The step running along the [001] direction on the (110) facet of Ir in Fm-3m (not reconstructed, height of one monolayer) was studied in RPBE on rescaled PBEsol geometries (remark: the same calculation in r2SCAN+rVV10 missed its lab check; not converged with the slab's thickness or the k-mesh), where its isolated-step energy per unit length (extrapolated from terrace widths of 4.1 to 14.9 Å) equals 61.5 meV/Å.
Within r2SCAN+rVV10 on rescaled PBEsol geometries, the step running along the [1-12] direction on the (110) facet of Rh in Fm-3m (not reconstructed, height of one monolayer) (remark: this method missed its lab check; run without spin, though a magnetic state lies lower; not converged with the slab's thickness or the k-mesh) is found to have an isolated-step energy per unit length (extrapolated from terrace widths of 4.4 to 13.1 Å) of 62.1 meV/Å.
The step running along the [011] direction on the (100) facet of Ni in Fm-3m (not reconstructed, height of one monolayer) was studied in RPBE on rescaled PBEsol geometries (remark: the same calculation in r2SCAN+rVV10 missed its lab check), where its isolated-step energy per unit length (extrapolated from terrace widths of 3.7 to 13.5 Å) equals 63.2 meV/Å.